* fluorinated bixbyite In2O3(111), with 3.4 bridging F per nm², recoil ejection of F from the surface, kick along the outward normal to the F atom, which has 2 F-In bonds to the surface and is outermost, 1.78 nm² cell at 0 K, one trajectory after a recoil of 5.29 eV: r2SCAN molecular dynamics (remark: the fragment may still share charge with the slab where its flight was stopped) normal component of the F kinetic energy after 7.51 fs 4.60 eV, normal component of the F kinetic energy after 15.91 fs 3.35 eV, normal component of the F kinetic energy after 24.12 fs 2.41 eV, normal component of the F kinetic energy after 35.95 fs 1.63 eV, normal component of the F kinetic energy after 50 fs 1.22 eV, normal component of the F kinetic energy after 63.13 fs 1.01 eV